First-principles data

Calculations on Cu2SiS3 (P2_1/c) (gap: G0W0, wavelength: 589, thickness: 500) with r2SCAN yield a computed Kane energy EP of the lowest direct interband transition of 0.04 eV.

With r2SCAN, we obtain for pyrochlore lutetium stannate (gap: G0W0, wavelength: 589, thickness: 500) a computed Kane energy EP of the lowest direct interband transition of 0.00 eV.

Calculations on Rb2LiSbCl6 (Fm-3m) (gap: G0W0, wavelength: 589, thickness: 500) with r2SCAN yield a computed Kane energy EP of the lowest direct interband transition of 1.61 eV.

With r2SCAN+rVV10, we obtain for Ga2SiSe (I-42d) (gap: HSE06, wavelength: 2000, thickness: 500) a computed Kane energy EP of the lowest direct interband transition of 10.12 eV.

Calculations on ZnHg3S4 (P-43m) (gap: HSE06, wavelength: 589, thickness: 500) with r2SCAN+rVV10 yield a computed Kane energy EP of the lowest direct interband transition of 7.63 eV.